Computed values

the insertion channel of the gas-phase SiF2 + SiH2Cl2 reaction leading to SiH2ClSiClF2 was studied in transition-state theory with Eckart tunneling on PW6B95-D3(BJ)//ωB97X-D3(BJ) (remark: the same calculation in ωB97M-V missed its lab check on rates; may be far slower at low pressure), where its base-10 logarithm of the limiting high-pressure rate constant k∞ in cm³ molecule⁻¹ s⁻¹ at 100 °C equals -21.6, its base-10 logarithm of the limiting high-pressure rate constant k∞ in cm³ molecule⁻¹ s⁻¹ at 200 °C equals -20.1, its base-10 logarithm of the limiting high-pressure rate constant k∞ in cm³ molecule⁻¹ s⁻¹ at 300 °C equals -19.0 and its base-10 logarithm of the limiting high-pressure rate constant k∞ in cm³ molecule⁻¹ s⁻¹ at 400 °C equals -18.3.
the gas-phase reaction Ru(EtCp)(dmpd) + C6H5OH → Ru(OC6H5)(EtCp) + Hdmpd (second reactant: a molecular model of a phenolic hydroxyl; surface modeled: an oxidised carbon mask, or a resist; Hdmpd: 2,4-dimethyl-1,3-pentadiene, dmpd: 2,4-dimethylpentadienyl) was studied in transition-state theory with Eckart tunneling on r2SCAN-D4//ωB97X-D3(BJ) (remark: not checked against measurements; part of the path wasn't followed, so the barrier may be higher), where its base-10 logarithm of the limiting high-pressure rate constant k∞ in cm³ molecule⁻¹ s⁻¹ at 100 °C equals -26.5, its base-10 logarithm of the limiting high-pressure rate constant k∞ in cm³ molecule⁻¹ s⁻¹ at 200 °C equals -22.6, its base-10 logarithm of the limiting high-pressure rate constant k∞ in cm³ molecule⁻¹ s⁻¹ at 300 °C equals -20.5 and its base-10 logarithm of the limiting high-pressure rate constant k∞ in cm³ molecule⁻¹ s⁻¹ at 400 °C equals -19.7.
the gas-phase oxidative addition Rh(C2H4)(acac) + Si2H6 → Rh(C2H4)(SiH3)2(acac) (acac: acetylacetonate) was studied in transition-state theory with Eckart tunneling on ωB97M-V//ωB97X-D3(BJ) (remark: this method missed its lab check on rates; in ωB97M-V at 300 °C it's limited by collisions, so only an upper bound; overstated, as the saddle lies below the reactants; may be far slower at low pressure), where its base-10 logarithm of the limiting high-pressure rate constant k∞ in cm³ molecule⁻¹ s⁻¹ at 100 °C equals -9.5, its base-10 logarithm of the limiting high-pressure rate constant k∞ in cm³ molecule⁻¹ s⁻¹ at 200 °C equals -9.4, its base-10 logarithm of the limiting high-pressure rate constant k∞ in cm³ molecule⁻¹ s⁻¹ at 300 °C equals -9.4 and its base-10 logarithm of the limiting high-pressure rate constant k∞ in cm³ molecule⁻¹ s⁻¹ at 400 °C equals -9.4.
the gas-phase reaction HfCpCl3 + Si(OH)(OSiH3)3 → HfCp(OH)Cl2 + SiCl(OSiH3)3 (second reactant: a molecular model of a lone silanol; surface modeled: silica) was studied in transition-state theory with Eckart tunneling on PW6B95-D3(BJ)//ωB97X-D3(BJ) (remark: not checked against measurements; another of the model's groups binds in the highest saddle, which may lie too low), where its base-10 logarithm of the limiting high-pressure rate constant k∞ in cm³ molecule⁻¹ s⁻¹ at 100 °C equals -22.1, its base-10 logarithm of the limiting high-pressure rate constant k∞ in cm³ molecule⁻¹ s⁻¹ at 200 °C equals -21.5, its base-10 logarithm of the limiting high-pressure rate constant k∞ in cm³ molecule⁻¹ s⁻¹ at 300 °C equals -21.0 and its base-10 logarithm of the limiting high-pressure rate constant k∞ in cm³ molecule⁻¹ s⁻¹ at 400 °C equals -20.6.
the gas-phase abstraction Ru(CH2CHCHCH2)(PhEt) + OH → Ru(cyclo[C(CH2CH2)CHCHCHCHCH])(CH2CHCHCH2) + H2O (PhEt: ethylbenzene) was studied in transition-state theory with Eckart tunneling on ωB97M-V//ωB97X-D3(BJ) (remark: not checked against measurements; overstated, as the saddle lies below the reactants), where its base-10 logarithm of the limiting high-pressure rate constant k∞ in cm³ molecule⁻¹ s⁻¹ at 100 °C equals -12.2, its base-10 logarithm of the limiting high-pressure rate constant k∞ in cm³ molecule⁻¹ s⁻¹ at 200 °C equals -12.5, its base-10 logarithm of the limiting high-pressure rate constant k∞ in cm³ molecule⁻¹ s⁻¹ at 300 °C equals -12.7 and its base-10 logarithm of the limiting high-pressure rate constant k∞ in cm³ molecule⁻¹ s⁻¹ at 400 °C equals -12.7.
the gas-phase protolysis Al(CH3)2Cl + CH3OH → Al(CH3O)(CH3)Cl + CH4 was studied in transition-state theory with Eckart tunneling on PW6B95-D3(BJ)//ωB97X-D3(BJ) (remark: the same calculation in ωB97M-V missed its lab check on rates; overstated, as the saddle lies below the reactants), where its base-10 logarithm of the limiting high-pressure rate constant k∞ in cm³ molecule⁻¹ s⁻¹ at 100 °C equals -12.1, its base-10 logarithm of the limiting high-pressure rate constant k∞ in cm³ molecule⁻¹ s⁻¹ at 200 °C equals -12.6, its base-10 logarithm of the limiting high-pressure rate constant k∞ in cm³ molecule⁻¹ s⁻¹ at 300 °C equals -12.8 and its base-10 logarithm of the limiting high-pressure rate constant k∞ in cm³ molecule⁻¹ s⁻¹ at 400 °C equals -13.0.
Within transition-state theory with Eckart tunneling on PBE0-D3(BJ)//ωB97X-D3(BJ), the gas-phase oxidative addition CoCp(CO) + NH3 → CoH(NH2)Cp(CO) (remark: the same calculation in ωB97M-V missed its lab check on rates; needs a change of spin, so may be far slower; may be far slower at low pressure) is found to have a log10 k (k in cm³ molecule⁻¹ s⁻¹, 100 °C, singlet path, high-pressure limit) of -29.4, a log10 k (k in cm³ molecule⁻¹ s⁻¹, 200 °C, singlet path, high-pressure limit) of -26.2, a log10 k (k in cm³ molecule⁻¹ s⁻¹, 300 °C, singlet path, high-pressure limit) of -24.1 and a log10 k (k in cm³ molecule⁻¹ s⁻¹, 400 °C, singlet path, high-pressure limit) of -22.6.
the gas-phase reaction MoO2Cl2 + C6H5OH → MoO(OC6H5)(OH)Cl2 (second reactant: a molecular model of a phenolic hydroxyl; surface modeled: an oxidised carbon mask, or a resist) was studied in transition-state theory with Eckart tunneling on ωB97M-V//ωB97X-D3(BJ) (remark: not checked against measurements), where its base-10 logarithm of the limiting high-pressure rate constant k∞ in cm³ molecule⁻¹ s⁻¹ at 100 °C equals -25.6, its base-10 logarithm of the limiting high-pressure rate constant k∞ in cm³ molecule⁻¹ s⁻¹ at 200 °C equals -23.6, its base-10 logarithm of the limiting high-pressure rate constant k∞ in cm³ molecule⁻¹ s⁻¹ at 300 °C equals -22.3 and its base-10 logarithm of the limiting high-pressure rate constant k∞ in cm³ molecule⁻¹ s⁻¹ at 400 °C equals -21.3.
the gas-phase silylation reaction Nb(CH3)3Cl2 + SiH4 → Nb(SiH3)(CH3)2Cl2 + CH4 was studied in transition-state theory with Eckart tunneling on CCSD(T)//ωB97X-D3(BJ) (remark: not checked against measurements; its basis overbinds saddles with such heavy atoms, so the barrier is probably too low), where its base-10 logarithm of the limiting high-pressure rate constant k∞ in cm³ molecule⁻¹ s⁻¹ at 100 °C equals -28.3, its base-10 logarithm of the limiting high-pressure rate constant k∞ in cm³ molecule⁻¹ s⁻¹ at 200 °C equals -25.2, its base-10 logarithm of the limiting high-pressure rate constant k∞ in cm³ molecule⁻¹ s⁻¹ at 300 °C equals -23.2 and its base-10 logarithm of the limiting high-pressure rate constant k∞ in cm³ molecule⁻¹ s⁻¹ at 400 °C equals -21.6.
the gas-phase silylation reaction MoO2Br2 + SiH2Cl2 → MoO2(SiHCl2)Br + HBr was studied in transition-state theory with Eckart tunneling on r2SCAN-D4//ωB97X-D3(BJ) (remark: not checked against measurements), where its base-10 logarithm of the limiting high-pressure rate constant k∞ in cm³ molecule⁻¹ s⁻¹ at 100 °C equals -36.8, its base-10 logarithm of the limiting high-pressure rate constant k∞ in cm³ molecule⁻¹ s⁻¹ at 200 °C equals -32.1, its base-10 logarithm of the limiting high-pressure rate constant k∞ in cm³ molecule⁻¹ s⁻¹ at 300 °C equals -29.0 and its base-10 logarithm of the limiting high-pressure rate constant k∞ in cm³ molecule⁻¹ s⁻¹ at 400 °C equals -26.8.
RhCl(PF3) + NH3 → RhH(NH2)Cl(PF3) (gas phase, oxidative addition) was studied in transition-state theory with Eckart tunneling on PBE0-D3(BJ)//ωB97X-D3(BJ) (remark: the same calculation in ωB97M-V missed its lab check on rates; needs a change of spin, so may be far slower; may be far slower at low pressure), where its log10 k (k in cm³ molecule⁻¹ s⁻¹, 100 °C, singlet path, high-pressure limit) equals -14.9, its log10 k (k in cm³ molecule⁻¹ s⁻¹, 200 °C, singlet path, high-pressure limit) equals -14.7, its log10 k (k in cm³ molecule⁻¹ s⁻¹, 300 °C, singlet path, high-pressure limit) equals -14.4 and its log10 k (k in cm³ molecule⁻¹ s⁻¹, 400 °C, singlet path, high-pressure limit) equals -14.3.
the gas-phase reaction CoCp(CO) + SiH3NHSiH3 → CoH(N(SiH3)2)Cp(CO) (second reactant: a molecular model of an imide bridge; surface modeled: silicon nitride) was studied in transition-state theory with Eckart tunneling on PBE0-D3(BJ)//ωB97X-D3(BJ) (remark: not checked against measurements; needs a change of spin, so may be far slower), where its log10 k (k in cm³ molecule⁻¹ s⁻¹, 100 °C, singlet path, high-pressure limit) equals -28.2, its log10 k (k in cm³ molecule⁻¹ s⁻¹, 200 °C, singlet path, high-pressure limit) equals -25.8, its log10 k (k in cm³ molecule⁻¹ s⁻¹, 300 °C, singlet path, high-pressure limit) equals -24.2 and its log10 k (k in cm³ molecule⁻¹ s⁻¹, 400 °C, singlet path, high-pressure limit) equals -23.0.
the gas-phase reaction MoOCl4 + SiCl(OSiH3)3 → Mo(OSi(OSiH3)3)Cl5 (second reactant: a molecular model of a chloride; surface modeled: silica) was studied in transition-state theory with Eckart tunneling on PW6B95-D3(BJ)//ωB97X-D3(BJ) (remark: not checked against measurements), where its base-10 logarithm of the limiting high-pressure rate constant k∞ in cm³ molecule⁻¹ s⁻¹ at 100 °C equals -31.5, its base-10 logarithm of the limiting high-pressure rate constant k∞ in cm³ molecule⁻¹ s⁻¹ at 200 °C equals -28.5, its base-10 logarithm of the limiting high-pressure rate constant k∞ in cm³ molecule⁻¹ s⁻¹ at 300 °C equals -26.5 and its base-10 logarithm of the limiting high-pressure rate constant k∞ in cm³ molecule⁻¹ s⁻¹ at 400 °C equals -25.1.
Within transition-state theory with Eckart tunneling on CCSD(T)//ωB97X-D3(BJ), the gas-phase oxidative addition Ir(MeCp) + CH4 → IrH(MeCp)(CH3) (remark: the same calculation in ωB97M-V missed its lab check on rates; a lower saddle may exist; one step's saddle wasn't found in DFT; needs a change of spin, so may be far slower; overstated, as the saddle lies below the reactants; may be far slower at low pressure; strong spin-orbit coupling is left out; its basis overbinds saddles with such heavy atoms, so the barrier is probably too low) is found to have a log10 k (k in cm³ molecule⁻¹ s⁻¹, 100 °C, singlet path, high-pressure limit) of -9.2, a log10 k (k in cm³ molecule⁻¹ s⁻¹, 200 °C, singlet path, high-pressure limit) of -9.2, a log10 k (k in cm³ molecule⁻¹ s⁻¹, 300 °C, singlet path, high-pressure limit) of -9.2 and a log10 k (k in cm³ molecule⁻¹ s⁻¹, 400 °C, singlet path, high-pressure limit) of -9.2.
Within transition-state theory with Eckart tunneling on PBE0-D3(BJ)//ωB97X-D3(BJ), the O-transfer channel of the gas-phase RhCl(CO) + N2O reaction leading to RhOCl(CO) + N2 (remark: the same calculation in ωB97M-V missed its lab check on rates) is found to have a base-10 logarithm of the limiting high-pressure rate constant k∞ in cm³ molecule⁻¹ s⁻¹ at 100 °C of -25.0, a base-10 logarithm of the limiting high-pressure rate constant k∞ in cm³ molecule⁻¹ s⁻¹ at 200 °C of -22.3, a base-10 logarithm of the limiting high-pressure rate constant k∞ in cm³ molecule⁻¹ s⁻¹ at 300 °C of -20.6 and a base-10 logarithm of the limiting high-pressure rate constant k∞ in cm³ molecule⁻¹ s⁻¹ at 400 °C of -19.3.
Within transition-state theory with Eckart tunneling on CCSD(T)//ωB97X-D3(BJ), the gas-phase addition RuO4 + H2 → RuH(O)3(OH) (remark: not checked against measurements; may be far slower at low pressure; its basis overbinds saddles with such heavy atoms, so the barrier is probably too low) is found to have a base-10 logarithm of the limiting high-pressure rate constant k∞ in cm³ molecule⁻¹ s⁻¹ at 100 °C of -40.8, a base-10 logarithm of the limiting high-pressure rate constant k∞ in cm³ molecule⁻¹ s⁻¹ at 200 °C of -35.7, a base-10 logarithm of the limiting high-pressure rate constant k∞ in cm³ molecule⁻¹ s⁻¹ at 300 °C of -31.7 and a base-10 logarithm of the limiting high-pressure rate constant k∞ in cm³ molecule⁻¹ s⁻¹ at 400 °C of -28.7.
Within transition-state theory with Eckart tunneling on r2SCAN-D4//ωB97X-D3(BJ), the gas-phase abstraction Ru(C6H6)(chd) + CH3 → Ru(cyclo[CH2CHCHCHCHCH])(C6H6) + CH4 (chd: 1,3-cyclohexadiene) (remark: not checked against measurements) is found to have a base-10 logarithm of the limiting high-pressure rate constant k∞ in cm³ molecule⁻¹ s⁻¹ at 100 °C of -16.1, a base-10 logarithm of the limiting high-pressure rate constant k∞ in cm³ molecule⁻¹ s⁻¹ at 200 °C of -15.6, a base-10 logarithm of the limiting high-pressure rate constant k∞ in cm³ molecule⁻¹ s⁻¹ at 300 °C of -15.3 and a base-10 logarithm of the limiting high-pressure rate constant k∞ in cm³ molecule⁻¹ s⁻¹ at 400 °C of -15.0.
Within transition-state theory with Eckart tunneling on PBE0-D3(BJ)//ωB97X-D3(BJ), the gas-phase oxidative addition Mo(CH2CHCH2)Cp(CO) + H2O → MoH(CH2CHCH2)Cp(OH)(CO) (remark: the same calculation in ωB97M-V missed its lab check on rates; part of the path wasn't followed, so the barrier may be higher; may be far slower at low pressure) is found to have a base-10 logarithm of the limiting high-pressure rate constant k∞ in cm³ molecule⁻¹ s⁻¹ at 100 °C of -17.0, a base-10 logarithm of the limiting high-pressure rate constant k∞ in cm³ molecule⁻¹ s⁻¹ at 200 °C of -16.4, a base-10 logarithm of the limiting high-pressure rate constant k∞ in cm³ molecule⁻¹ s⁻¹ at 300 °C of -16.0 and a base-10 logarithm of the limiting high-pressure rate constant k∞ in cm³ molecule⁻¹ s⁻¹ at 400 °C of -15.6.
Within transition-state theory with Eckart tunneling on PW6B95-D3(BJ)//ωB97X-D3(BJ), the vapor-phase conversion of TiF4 to Ti(CH3CH(CH3)O)F3 by protonolysis with CH3CH(CH3)OH (byproduct HF) (remark: the same calculation in ωB97M-V missed its lab check on rates) is found to have a base-10 logarithm of the limiting high-pressure rate constant k∞ in cm³ molecule⁻¹ s⁻¹ at 100 °C of -17.1, a base-10 logarithm of the limiting high-pressure rate constant k∞ in cm³ molecule⁻¹ s⁻¹ at 200 °C of -16.6, a base-10 logarithm of the limiting high-pressure rate constant k∞ in cm³ molecule⁻¹ s⁻¹ at 300 °C of -16.3 and a base-10 logarithm of the limiting high-pressure rate constant k∞ in cm³ molecule⁻¹ s⁻¹ at 400 °C of -16.0.
Within transition-state theory with Eckart tunneling on ωB97M-V//ωB97X-D3(BJ), the gas-phase ligand exchange BCl3 + Si2H6 → BHCl2 + SiH3SiH2Cl (remark: not checked against measurements) is found to have a base-10 logarithm of the limiting high-pressure rate constant k∞ in cm³ molecule⁻¹ s⁻¹ at 100 °C of -27.4, a base-10 logarithm of the limiting high-pressure rate constant k∞ in cm³ molecule⁻¹ s⁻¹ at 200 °C of -24.5, a base-10 logarithm of the limiting high-pressure rate constant k∞ in cm³ molecule⁻¹ s⁻¹ at 300 °C of -22.6 and a base-10 logarithm of the limiting high-pressure rate constant k∞ in cm³ molecule⁻¹ s⁻¹ at 400 °C of -21.3.
Within transition-state theory with Eckart tunneling on PBE0-D3(BJ)//ωB97X-D3(BJ), the gas-phase ligand exchange MoO2F2 + Si2H6 → MoH(O)2F + SiH3SiH2F (remark: not checked against measurements) is found to have a base-10 logarithm of the limiting high-pressure rate constant k∞ in cm³ molecule⁻¹ s⁻¹ at 100 °C of -23.8, a base-10 logarithm of the limiting high-pressure rate constant k∞ in cm³ molecule⁻¹ s⁻¹ at 200 °C of -21.8, a base-10 logarithm of the limiting high-pressure rate constant k∞ in cm³ molecule⁻¹ s⁻¹ at 300 °C of -20.4 and a base-10 logarithm of the limiting high-pressure rate constant k∞ in cm³ molecule⁻¹ s⁻¹ at 400 °C of -19.5.
the ligand redistribution AlCl3(g) + Si2H6(g) → AlHCl2(g) + SiH3SiH2Cl(g) was studied in transition-state theory with Eckart tunneling on PW6B95-D3(BJ)//ωB97X-D3(BJ) (remark: not checked against measurements), where its base-10 logarithm of the limiting high-pressure rate constant k∞ in cm³ molecule⁻¹ s⁻¹ at 100 °C equals -21.9, its base-10 logarithm of the limiting high-pressure rate constant k∞ in cm³ molecule⁻¹ s⁻¹ at 200 °C equals -20.3, its base-10 logarithm of the limiting high-pressure rate constant k∞ in cm³ molecule⁻¹ s⁻¹ at 300 °C equals -19.2 and its base-10 logarithm of the limiting high-pressure rate constant k∞ in cm³ molecule⁻¹ s⁻¹ at 400 °C equals -18.4.
Within transition-state theory with Eckart tunneling on r2SCAN-D4//ωB97X-D3(BJ), the gas-phase reaction Rh(acac) + H2 → RhH2(acac) (acac: acetylacetonate) (remark: the same calculation in ωB97M-V missed its lab check on rates; in ωB97M-V at 300 °C it's limited by collisions, so only an upper bound; a ground state's spin is unsure; a lower saddle may exist; needs a change of spin, so may be far slower; overstated, as the saddle lies below the reactants; may be far slower at low pressure) is found to have a log10 k (k in cm³ molecule⁻¹ s⁻¹, 100 °C, singlet path, high-pressure limit) of -8.8, a log10 k (k in cm³ molecule⁻¹ s⁻¹, 200 °C, singlet path, high-pressure limit) of -8.8, a log10 k (k in cm³ molecule⁻¹ s⁻¹, 300 °C, singlet path, high-pressure limit) of -8.7 and a log10 k (k in cm³ molecule⁻¹ s⁻¹, 400 °C, singlet path, high-pressure limit) of -8.7.
Within transition-state theory with Eckart tunneling on r2SCAN-D4//ωB97X-D3(BJ), the gas-phase abstraction RuCl4 + H → RuCl3 + HCl (remark: not checked against measurements; in ωB97M-V at 300 °C it's limited by collisions, so only an upper bound; a ground state's spin is unsure; needs a change of spin, so may be far slower; a far lower saddle may exist; overstated, as the saddle lies below the reactants) is found to have a log10 k_inf (quartet channel, T = 100 °C, k_inf in cm3 molecule-1 s-1) of -8.7, a log10 k_inf (quartet channel, T = 200 °C, k_inf in cm3 molecule-1 s-1) of -8.6, a log10 k_inf (quartet channel, T = 300 °C, k_inf in cm3 molecule-1 s-1) of -8.6 and a log10 k_inf (quartet channel, T = 400 °C, k_inf in cm3 molecule-1 s-1) of -8.5.
Within transition-state theory with Eckart tunneling on PW6B95-D3(BJ)//ωB97X-D3(BJ), the protolytic elimination of HI from SiH2I2 + HCOOH to form SiH2IOCHO in the gas phase (remark: the same calculation in ωB97M-V missed its lab check on rates) is found to have a base-10 logarithm of the limiting high-pressure rate constant k∞ in cm³ molecule⁻¹ s⁻¹ at 100 °C of -24.2, a base-10 logarithm of the limiting high-pressure rate constant k∞ in cm³ molecule⁻¹ s⁻¹ at 200 °C of -22.1, a base-10 logarithm of the limiting high-pressure rate constant k∞ in cm³ molecule⁻¹ s⁻¹ at 300 °C of -20.8 and a base-10 logarithm of the limiting high-pressure rate constant k∞ in cm³ molecule⁻¹ s⁻¹ at 400 °C of -19.8.
the ligand redistribution MoF6(g) + AlH(CH3)2(g) → MoHF5(g) + Al(CH3)2F(g) was studied in transition-state theory with Eckart tunneling on PBE0-D3(BJ)//ωB97X-D3(BJ) (remark: not checked against measurements; overstated, as the saddle lies below the reactants; the pair may be trapped as a complex), where its base-10 logarithm of the limiting high-pressure rate constant k∞ in cm³ molecule⁻¹ s⁻¹ at 100 °C equals -13.6, its base-10 logarithm of the limiting high-pressure rate constant k∞ in cm³ molecule⁻¹ s⁻¹ at 200 °C equals -13.7, its base-10 logarithm of the limiting high-pressure rate constant k∞ in cm³ molecule⁻¹ s⁻¹ at 300 °C equals -13.7 and its base-10 logarithm of the limiting high-pressure rate constant k∞ in cm³ molecule⁻¹ s⁻¹ at 400 °C equals -13.7.
the gas-phase silylation CoCp2 + SiH4 → Co(SiH3)Cp + CpH was studied in transition-state theory with Eckart tunneling on PBE0-D3(BJ)//ωB97X-D3(BJ) (remark: not checked against measurements; part of the path wasn't followed, so the barrier may be higher; needs a change of spin, so may be far slower), where its base-10 logarithm of the bimolecular rate constant (cm³ molecule⁻¹ s⁻¹) on the doublet potential energy surface at 100 °C in the high-pressure limit equals -28.5, its base-10 logarithm of the bimolecular rate constant (cm³ molecule⁻¹ s⁻¹) on the doublet potential energy surface at 200 °C in the high-pressure limit equals -25.2, its base-10 logarithm of the bimolecular rate constant (cm³ molecule⁻¹ s⁻¹) on the doublet potential energy surface at 300 °C in the high-pressure limit equals -23.0 and its base-10 logarithm of the bimolecular rate constant (cm³ molecule⁻¹ s⁻¹) on the doublet potential energy surface at 400 °C in the high-pressure limit equals -21.4.
Within transition-state theory with Eckart tunneling on PBE0-D3(BJ)//ωB97X-D3(BJ), the ligand redistribution SiBr4(g) + Al(CH3)3(g) → SiBr3CH3(g) + Al(CH3)2Br(g) (remark: not checked against measurements) is found to have a base-10 logarithm of the limiting high-pressure rate constant k∞ in cm³ molecule⁻¹ s⁻¹ at 100 °C of -25.0, a base-10 logarithm of the limiting high-pressure rate constant k∞ in cm³ molecule⁻¹ s⁻¹ at 200 °C of -22.9, a base-10 logarithm of the limiting high-pressure rate constant k∞ in cm³ molecule⁻¹ s⁻¹ at 300 °C of -21.4 and a base-10 logarithm of the limiting high-pressure rate constant k∞ in cm³ molecule⁻¹ s⁻¹ at 400 °C of -20.4.
Within transition-state theory with Eckart tunneling on r2SCAN-D4//ωB97X-D3(BJ), the gas-phase reaction Ru(tmm)(CO)2 + Si(CH3)(OSiH3)3 → Ru(Si(OSiH3)3)(CH3)(tmm)(CO)2 (second reactant: a molecular model of a methyl; surface modeled: a low-k organosilicate; tmm: trimethylenemethane) (remark: not checked against measurements; the pair has a much lower bound form, so the molecule may stay on the site instead) is found to have a base-10 logarithm of the limiting high-pressure rate constant k∞ in cm³ molecule⁻¹ s⁻¹ at 100 °C of -22.3, a base-10 logarithm of the limiting high-pressure rate constant k∞ in cm³ molecule⁻¹ s⁻¹ at 200 °C of -21.2, a base-10 logarithm of the limiting high-pressure rate constant k∞ in cm³ molecule⁻¹ s⁻¹ at 300 °C of -20.4 and a base-10 logarithm of the limiting high-pressure rate constant k∞ in cm³ molecule⁻¹ s⁻¹ at 400 °C of -19.9.
the gas-phase oxidative addition RhCl(PF3) + SiH4 → RhH(SiH3)Cl(PF3) was studied in transition-state theory with Eckart tunneling on r2SCAN-D4//ωB97X-D3(BJ) (remark: the same calculation in ωB97M-V missed its lab check on rates; needs a change of spin, so may be far slower; may be far slower at low pressure; a path in another spin may be far faster), where its triplet-channel log₁₀[k∞(100 °C)/(cm³ molecule⁻¹ s⁻¹)] equals -12.2, its triplet-channel log₁₀[k∞(200 °C)/(cm³ molecule⁻¹ s⁻¹)] equals -12.2, its triplet-channel log₁₀[k∞(300 °C)/(cm³ molecule⁻¹ s⁻¹)] equals -12.2 and its triplet-channel log₁₀[k∞(400 °C)/(cm³ molecule⁻¹ s⁻¹)] equals -12.1.
the gas-phase silylation reaction TiF4 + Si2Cl6 → Ti(SiCl3)F3 + SiCl3F was studied in transition-state theory with Eckart tunneling on PBE0-D3(BJ)//ωB97X-D3(BJ) (remark: not checked against measurements; a far lower saddle may exist; another path may be far faster), where its base-10 logarithm of the limiting high-pressure rate constant k∞ in cm³ molecule⁻¹ s⁻¹ at 100 °C equals -42.6, its base-10 logarithm of the limiting high-pressure rate constant k∞ in cm³ molecule⁻¹ s⁻¹ at 200 °C equals -36.7, its base-10 logarithm of the limiting high-pressure rate constant k∞ in cm³ molecule⁻¹ s⁻¹ at 300 °C equals -32.8 and its base-10 logarithm of the limiting high-pressure rate constant k∞ in cm³ molecule⁻¹ s⁻¹ at 400 °C equals -30.1.
Within transition-state theory with Eckart tunneling on PBE0-D3(BJ)//ωB97X-D3(BJ), the reaction TaF5(g) + SiH3N(CH3)2(g) → Ta(N(CH3)2)F4(g) + SiH3F(g) (ligand exchange) (remark: not checked against measurements; overstated, as the saddle lies below the reactants) is found to have a base-10 logarithm of the limiting high-pressure rate constant k∞ in cm³ molecule⁻¹ s⁻¹ at 100 °C of -13.8, a base-10 logarithm of the limiting high-pressure rate constant k∞ in cm³ molecule⁻¹ s⁻¹ at 200 °C of -14.1, a base-10 logarithm of the limiting high-pressure rate constant k∞ in cm³ molecule⁻¹ s⁻¹ at 300 °C of -14.3 and a base-10 logarithm of the limiting high-pressure rate constant k∞ in cm³ molecule⁻¹ s⁻¹ at 400 °C of -14.5.